First-principles data

[HSE06+BSE] LiHF2 [R-3m, rhombohedral]: E_b^exc of the direct-exciton ground state = 2.393 eV, first bright exciton energy E_X = 8.826 eV, 589 nm refractive index with excitonic contributions included = 1.430; vs lab value: refractive index = 1.408 (at 589 nm, greatest principal value)
[G0W0+BSE] KH4WNS4 [I-4]: E_b^exc of the direct-exciton ground state = 1.354 eV, first bright exciton energy E_X = 2.978 eV
[HSE06+BSE] In2ZrBr6 [P-3m1, trigonal]: E_b^exc of the direct-exciton ground state = 0.647 eV, first bright exciton energy E_X = 2.566 eV
[HSE06+BSE] SrHfV2O8 [C2/m, monoclinic], ε_[001] = -0.75%, uniaxial: E_b^exc of the direct-exciton ground state = 1.364 eV, first bright exciton energy E_X = 3.449 eV, 589 nm refractive index with excitonic contributions included = 2.035
[HSE06+BSE] RbAlF4 [P4/mmm, tetragonal]: E_b^exc of the direct-exciton ground state = 1.615 eV, first bright exciton energy E_X = 8.115 eV, 589 nm refractive index with excitonic contributions included = 1.470
[HSE06+BSE] RbAgSc2S4 [P-6m2, hexagonal]: E_b^exc of the direct-exciton ground state = 0.379 eV, 589 nm refractive index with excitonic contributions included = 2.828
[HSE06+BSE] CaCdH2O2F2 [Pm, monoclinic]: E_b^exc of the direct-exciton ground state = 1.115 eV, first bright exciton energy E_X = 3.944 eV, 589 nm refractive index with excitonic contributions included = 1.652
[HSE06+BSE] K2HfTeO6 [Fm-3m, cubic], ε_[001] = -2.4%, uniaxial: E_b^exc of the direct-exciton ground state = 0.626 eV, 589 nm refractive index with excitonic contributions included = 2.013